Task: estimate the a mean-field microkinetic model on r2SCAN+rVV10//rev-vdW-DF2 (worse than guessing on published processes) result for thermal atomic layer deposition of Mo on Mo(321) using MoO2I2, O2 and H2, pulsed in that order (doses: 10 Pa for 2 s then 100 Pa for 10 s then 100 Pa for 10 s, with 5 s purges) (remark: this model missed its lab check; every site acts as a step edge in the model; saturation is unsure, as dense layers rebuild the surface; no growth of Mo, with solid MoO2 favoured; that may be false, as this functional puts deposition too far uphill).
Answer: net Mo growth per cycle (100 °C) 0.00 atoms/nm², net Mo growth per cycle (200 °C) 0.00 atoms/nm² and net Mo growth per cycle (400 °C) 0.00 atoms/nm²